GeSi7C8 [P3m1]
functional: PBE
formation energy: -0.2 eV per atom

Ba5Fe4CO13 [Pm, #6]
functional: PBE+U
formation energy: -2.4 eV per atom

Pt4GeSi [P-6m2, #187]
functional: RPBE
remark: doubtful: it includes the strain energy of another functional's geometry
formation energy: -0.3 eV per atom

WNbO4 [Pmmm, #47]
functional: PBEsol
remark: doubtful: it includes the strain energy of another functional's geometry
formation energy: -2.3 eV per atom

CrWN2 [P-6m2, #187]
functional: PBEsol
formation energy: -0.5 eV per atom

TiTaNbN3 [C2/c, #15]
functional: rSCAN
remark: doubtful: it includes the strain energy of another functional's geometry
formation energy: -1.4 eV per atom

HfZr2Se6 [I4/mmm, #139]
functional: PBE
formation energy: -1.0 eV per atom

In6AlP2As5 [Cm, #8]
functional: PBEsol
formation energy: -0.2 eV per atom

LaScGe [I4/mmm, #139]
functional: r²SCAN
remark: doubtful: it includes the strain energy of another functional's geometry
formation energy: -0.8 eV per atom

MgZnO2 [P-6m2]
functional: PBE
formation energy: -2.0 eV per atom

LiLu4Mn3Sn4 [Cm, #8]
functional: PBE
formation energy: -0.3 eV per atom

PtPdSi2 [Pmc2_1, #26]
functional: r²SCAN
remark: doubtful: it includes the strain energy of another functional's geometry
formation energy: -0.6 eV per atom

CoAu6Si [P4/mmm, #123]
functional: LDA
formation energy: 0.2 eV per atom

HgMg3S4 [Cm]
functional: SevenNet-0 (machine-learned potential)
formation energy: -1.1 eV per atom

Cd5Zn3Se8 [Cm, #8]
functional: LAK
remark: doubtful: it includes the strain energy of another functional's geometry
formation energy: -0.8 eV per atom

Ta2S3Se [P3m1]
functional: PBE+D3(BJ)
formation energy: -1.1 eV per atom

Zr2Nb3CN4 [Immm]
functional: PBE
formation energy: -1.3 eV per atom

AgCuSn2 [Pnnm, #58]
functional: SevenNet-0 (machine-learned potential)
remark: doubtful: it relaxed to a cell whose proportions differ from the given one's by over 8%
formation energy: 0.0 eV per atom

NbZrO4 [Pmn21]
functional: PBE
remark: doubtful: it includes the strain energy of another functional's geometry
formation energy: -2.9 eV per atom

CaMg4Sc [R3m]
functional: r²SCAN
remark: doubtful: it includes the strain energy of another functional's geometry
formation energy: 0.0 eV per atom

CaTiO2Cl2 [Pmm2, #25]
functional: vdW-DF-cx
formation energy: -2.7 eV per atom

strontium selenate [F-43m, #216]
functional: PBEsol
formation energy: -1.4 eV per atom
measured: SrSeO4 (P21/c): formation enthalpy = -1143 kJ/mol, or -1.974 eV/atom (298 K)

Mo2S3Se [P3m1, #156]
functional: rev-vdW-DF2
formation energy: -0.9 eV per atom

aluminum niobate [P-4m2, #115]
functional: WC
remark: doubtful: it includes the strain energy of another functional's geometry
formation energy: -2.8 eV per atom